Computed values

Calculations on tetragonal Ta4Pt5Zn(101) surface (P4/mmm) (8.3-Å-thick slab) with DFT-PBEsol yield an E_vac − E_F of 4.59 eV.
Calculations on the (10-10) surface of PdRhSe3 (R-3) (5.5 Å film) with DFT-r2SCAN yield an E_vac − E_F of 5.42 eV.
Calculations on tetragonal LaPd4Ge2(001) surface (P4_2/mnm) (9.8-Å-thick slab) with DFT-PBEsol yield an E_vac − E_F of 4.05 eV.
With DFT-HSE06, we obtain for hexagonal Hf6ZrTi2(11-20) surface (P6/mmm) (9.7-Å-thick slab) an E_vac − E_F of 4.36 eV.
Calculations on trigonal WAlN2(11-20) surface (P3m1) (7.5-Å-thick slab) with optB86b-vdW yield an E_vac − E_F of 3.94 eV.
Calculations on the (010) surface of WP2 (C2/m) (7.9 Å film) with optB88-vdW yield an E_vac − E_F of 5.18 eV.
With DFT-PBEsol, we obtain for tetragonal CaCo2Sn2(100) surface (I4/mmm) (6.3-Å-thick slab) an E_vac − E_F of 3.63 eV.
Calculations on a (001) thin film of WAl (t ≈ 11 Å, outermost Al atoms replaced with Ga) with MS-B86bl yield an E_vac − E_F of 3.81 eV.
With HSEsol, we obtain for tetragonal Ni4Si(110) surface (I4/m) (3.8-Å-thick slab) an E_vac − E_F of 4.87 eV.
Calculations on a (11-20) thin film of ordered Ba0.5Sr0.5F (thickness ≈ 9 Å, indices referred to the ordered cell, Ca substituted for the outermost Ba) with DFT-PBEsol yield an E_vac − E_F of 2.40 eV.
With AM05, we obtain for orthorhombic LaFe2PN(100) surface (Cmcm) (5.6-Å-thick slab) an E_vac − E_F of 3.32 eV.
Calculations on a (11-20) thin film of IrB (t ≈ 14 Å, outermost Ir atoms replaced with Ru) with DFT-HSE06 yield an E_vac − E_F of 4.64 eV.
Calculations on the (110) surface of B2 ScZn (Pm-3m) (14.0 Å film) with DFT-PBEsol yield an E_vac − E_F of 3.88 eV.
With TM, we obtain for monoclinic WAlO4(010) surface (P2_1/c) (6.8-Å-thick slab) an E_vac − E_F of 4.49 eV.
Calculations on a (100) thin film of ScGeTe (thickness ≈ 10 Å, indices referred to the ordered cell, S substituted for the outermost Te) with DFT-r2SCAN (remark: doubtful: this method may have relaxed the cell to another structure than the given one) yield an E_vac − E_F of 4.52 eV.
With DFT-PBEsol, we obtain for tetragonal Hf5MoRu4(110) surface (P4/mmm) (9.1-Å-thick slab) an E_vac − E_F of 4.45 eV.